DFT results

r²SCAN predicts that Sr₂SnMoO₆ (P2₁/c) has an average Bader charge of Sr of 1.62 e, an average Bader charge of Sn of 2.56 e, an average Bader charge of Mo of 2.29 e and an average Bader charge of O of -1.35 e. r²SCAN+U gives Sr₂MnMoO₆ (P2₁/c) an average Bader charge of Sr of 1.64 e, an average Bader charge of Mn of 1.58 e, an average Bader charge of Mo of 2.88 e and an average Bader charge of O of -1.29 e. r²SCAN+rVV10 gives Rb₂SrCd₂S₄ (C2/m) an average Bader charge of Rb of 0.82 e, an average Bader charge of Sr of 1.51 e, an average Bader charge of Cd of 0.81 e and an average Bader charge of S of -1.19 e. r²SCAN+U+rVV10 gives K₃CoBr₅ (I4/mcm) an average Bader charge of K of 0.86 e, an average Bader charge of Co of 1.07 e and an average Bader charge of Br of -0.73 e. r²SCAN gives LaScPt₂Cu (I-4m2) an average Bader charge of La of 1.60 e, an average Bader charge of Sc of 1.61 e, an average Bader charge of Pt of -1.49 e and an average Bader charge of Cu of -0.24 e. r²SCAN+rVV10 predicts that RbNaTeBr₆ (P312) has an average Bader charge of Rb of 0.86 e, an average Bader charge of Na of 0.87 e, an average Bader charge of Te of 1.47 e and an average Bader charge of Br of -0.53 e. r²SCAN+U gives NiCo₂AsO₆ (R3) an average Bader charge of Ni of 1.37 e, an average Bader charge of Co of 1.47 e, an average Bader charge of As of 2.82 e and an average Bader charge of O of -1.19 e. r²SCAN+rVV10 predicts that Ba₁₁InAs₉ (Iba2) has an average Bader charge of Ba of 1.27 e, an average Bader charge of In of 0.44 e and an average Bader charge of As of -1.60 e. r²SCAN gives La₂MgPd₃Sn₄ (P-4m2) an average Bader charge of La of 1.56 e, an average Bader charge of Mg of 1.52 e, an average Bader charge of Pd of -1.04 e and an average Bader charge of Sn of -0.38 e. r²SCAN+rVV10 predicts that InNb₄Te₄Se₄ (R3m) has an average Bader charge of In of 0.77 e, an average Bader charge of Nb of 1.33 e, an average Bader charge of Te of -0.67 e and an average Bader charge of Se of -0.84 e. r²SCAN gives Sc₃Au₃Sb₄ (I-43d) an average Bader charge of Sc of 1.64 e, an average Bader charge of Au of -1.27 e and an average Bader charge of Sb of -0.28 e. r²SCAN gives Mg₅Ag₄Al (P4/mmm) an average Bader charge of Mg of 1.55 e, an average Bader charge of Ag of -1.58 e and an average Bader charge of Al of -1.42 e. r²SCAN predicts that K₂BaPa₂O₇ (I4/mmm) has an average Bader charge of K of 0.86 e, an average Bader charge of Ba of 1.60 e, an average Bader charge of Pa of 2.91 e and an average Bader charge of O of -1.31 e. r²SCAN gives Mg₂Pd₈Ag (C2/m) an average Bader charge of Mg of 1.60 e, an average Bader charge of Pd of -0.42 e and an average Bader charge of Ag of 0.13 e. r²SCAN predicts that ThTiAsO (P4/nmm) has an average Bader charge of Th of 2.35 e, an average Bader charge of Ti of 0.86 e, an average Bader charge of As of -1.84 e and an average Bader charge of O of -1.38 e. r²SCAN predicts that CrIr₃ (Pmmn) has an average Bader charge of Cr of 1.10 e and an average Bader charge of Ir of -0.37 e.